{"formula": "tetragonal HfTi4N4 (hafnium titanium nitride)", "sg": "I4/m", "case": "(001) facet, 8.4 Å film", "xc": "HSE06", "work function [eV]": 2.64}
{"formula": "IrZn2Ge", "case": "(0001) film, about 8 Å thick (on the ordered crystal's own axes)", "xc": "PBEsol", "work function [eV]": 3.95}